Simulation summary

GGA-PBE run on D023 ZrAl3 (I4/mmm, no. 139), Hg_Al (site 3 of 3), dopant: Hg, 4.17% finished: N(E) within ~0.4 eV of EF = 0.276 states/eV per atom
LDA run on α-SnO, N_O, 6.25% N doping, +1.2% biaxial strain in the (001) plane finished: N(E) within ~0.4 eV of EF = 0.114 states/eV per atom
LDA run on AgAl (R-3m, no. 166), neutral v_Ag, 32-site supercell finished: N(E) within ~0.4 eV of EF = 0.349 states/eV per atom
GGA-PBE run on hexagonal close-packed Os finished: N(E) within ~0.4 eV of EF = 0.603 states/eV per atom
rev-vdW-DF2 run on InGaSe3, nanosheet finished: N(E) within ~0.4 eV of EF = 0.051 states/eV per atom
GGA-PBE run on NbSiC2 (P63mc, no. 186) finished: N(E) within ~0.4 eV of EF = 0.398 states/eV per atom
GFN1-xTB (tight binding) run on SnPt3S2Se6 (P3m1, no. 156), Cl_Se (site 6 of 6), dopant: Cl, 4.17% (remark: doubtful: it relaxed to a cell whose proportions differ from the given one's by over 8%) finished: N(E) within ~0.4 eV of EF = 0.422 states/eV per atom
GGA-PBEsol run on NiSi2 (Fm-3m, no. 225), neutral Ni_Si, 24-site supercell finished: N(E) within ~0.4 eV of EF = 0.327 states/eV per atom
PBE+D3(BJ) run on ordered In0.6Ga0.4 (I4/mmm, no. 139) (remark: doubtful) finished: N(E) within ~0.4 eV of EF = 0.379 states/eV per atom
GGA-PBE run on B2 CoGa (Pm-3m), Al substituting for Ga, 1 in 16 (remark: doubtful) finished: N(E) within ~0.4 eV of EF = 0.589 states/eV per atom, DOS spin polarization near EF = 4.56 %
GGA-PBEsol run on ZrCuSiAs (P4/nmm, no. 129), Ge_Si, +2% biaxial strain in the (001) plane (indexed on the ordered cell), 12.5% Ge doping finished: N(E) within ~0.4 eV of EF = 0.193 states/eV per atom
PBE+D3(BJ) run on NbMoS4 (P-6m2), neutral Mo-on-Nb antisite, 24-atom cell (remark: doubtful) finished: N(E) within ~0.4 eV of EF = 0.303 states/eV per atom
GGA-PBEsol run on ordered Zr0.5Ti0.5N (R-3m, no. 166), W_Zr, dopant: W, 12.5% finished: N(E) within ~0.4 eV of EF = 0.370 states/eV per atom
r²SCAN run on ThFe2CSi (Cmcm), neutral Si vacancy, 30-atom cell (remark: doubtful) finished: N(E) within ~0.4 eV of EF = 0.542 states/eV per atom, DOS spin polarization near EF = 2.46 %, net μ_spin per cell = 2.992 μ_B, largest local spin magnetic moment μ_spin = 2.252 μ_B
r²SCAN run on LiBa3Ru2O9 (P63/mmc, no. 194), neutral O_i, 30-site supercell (remark: not the ground state; doubtful) finished: N(E) within ~0.4 eV of EF = 0.244 states/eV per atom, DOS spin polarization near EF = 76.34 %
GGA-PBE run on Ag9In2Sn (P2/m, no. 10), Cu_Ag (site 4 of 4), 1 out of 18 finished: N(E) within ~0.4 eV of EF = 0.289 states/eV per atom
LDA run on YCoGa5 (P4/mmm), neutral Ga vacancy (12-fold site), 28-atom cell finished: N(E) within ~0.4 eV of EF = 0.397 states/eV per atom
GGA-PBEsol run on Sn3Ge5Si4C4 (Cm, no. 8) finished: N(E) within ~0.4 eV of EF = 0.285 states/eV per atom, ΔE_mix vs. Pmn21 Ge2SiC and Pmn21 Sn2SiC = -11.25 meV per atom
GGA-PBE run on hexagonal close-packed Zn finished: N(E) within ~0.4 eV of EF = 0.242 states/eV per atom
optB88-vdW run on Ti2TaRu3 (Cmmm, no. 65) (remark: doubtful) finished: N(E) within ~0.4 eV of EF = 0.610 states/eV per atom
GGA-PBE run on Mo2CrN3 (P-6m2), Sb substituting for Mo, 25% Sb finished: N(E) within ~0.4 eV of EF = 0.522 states/eV per atom
LDA run on ScNi2 (Fd-3m), neutral Sc vacancy, 24-atom cell finished: N(E) within ~0.4 eV of EF = 0.892 states/eV per atom
GGA-PBEsol run on Ta2Mo2Se5S3, sheet finished: N(E) within ~0.4 eV of EF = 0.473 states/eV per atom, mixing enthalpy ΔH_mix with respect to Mo4Se5S3 and Ta4Se5S3 in the same 2D structure = 11.45 meV per atom
PBE+D3(BJ) run on ScNbS2Se2 (P3m1) finished: N(E) within ~0.4 eV of EF = 0.690 states/eV per atom